Calculated properties

When neutral interstitial hydrogen in TaMoS<sub>2</sub>Te<sub>2</sub> [Pm, No. 6] (24-atom cell) is calculated with r²SCAN (remark: doubtful: the average over energy may be far from the value at the Fermi level itself, and can even change the other way), the density of states within about 0.4 eV of the Fermi level is 0.462 states/eV per atom.
When a (110) thin film of intermetallic Au<sub>3</sub>In<sub>3</sub>Sn<sub>2</sub> (about 10 Å thick ({110} on the underlying tetragonal axes), with Sb for the outermost In) is calculated with HSE06, the calculated band gap is 0.0 eV.
We ran mBEEF on Te substituting for S in Cu2B2SSe3 [C2] (1 in 4) (remark: doubtful: it includes the strain energy of another functional's geometry) and found that its substitution energy is 1.3 eV.
We ran r²SCAN on scandium replacing yttrium (site 3 of 4) in intermetallic Y<sub>4</sub>CuSn<sub>8</sub> [Pmm2, No. 25] (1 in 8) and found that its density of states within about 0.4 eV of the Fermi level is 0.345 states/eV per atom.
We ran r²SCAN on bismuth replacing tin in intermetallic Ta<sub>6</sub>CoSn<sub>2</sub> [P31m, No. 157] (1 in 6) and found that its lattice constant a is 7.377 Å, its lattice constant c is 3.453 Å, its mean distance from the doped site to its 9 nearest neighbours is 2.904 Å and its change in volume per atom is 0.679 %.
When magnesium replacing sodium in cubic NaO<sub>3</sub>Cl (1 in 8) is calculated with AM05, the net spin moment of the cell is 0.996 μB and the largest spin moment on one atom is 0.102 μB.
When an ultrathin sheet of InGaSe<sub>3</sub> (indium gallium selenide) [P2<sub>1</sub>/m, No. 11] (3 layers) is calculated with HSE06+D3(BJ), the calculated smallest direct gap is 1.909 eV.
When the (11-20) surface of SrIn<sub>2</sub>SnO<sub>6</sub> (strontium indium tin oxide) [R-3, No. 148] (5.5 Å film) is calculated with r²SCAN+rVV10, the calculated band gap is 2.4 eV.
We ran r²SCAN on intermetallic V<sub>2</sub>Ru [Cmcm, No. 63] and found that its lattice constant a is 2.965 Å, its lattice constant b is 12.67 Å, its lattice constant c is 4.232 Å, its density is 8.480 g/cm³, its mean distance to the nearest neighbour is 2.558 Å and its shortest distance between two atoms is 2.545 Å.
We ran MS-B86bl on the (010) surface of Y<sub>2</sub>Cu<sub>2</sub>O<sub>5</sub> (yttrium copper oxide) [C2/m, No. 12] (5.8 Å film) and found that its electron affinity is 3.8 eV.
We ran GGA-PBEsol on Sc5GeSeS4 [C2/m] and found that its density of states within about 0.4 eV of the Fermi level is 0.213 states/eV per atom, its shear modulus (Hill average) is 55.41 GPa, its Young's modulus (Hill average) is 135.5 GPa, its highest zone-centre vibration of the computed cell is 312.8 cm⁻¹, its energy of mixing from Sc5GeSe5 and Sc5GeS5 in the C2/m structure is -0.647 meV/atom and its Poisson's ratio (Hill average) is 0.222.
When the (10-11) surface of Pt3Ag2 [R-3m] (7.2 Å film) is calculated with r²SCAN, the surface energy is 1.7 J/m².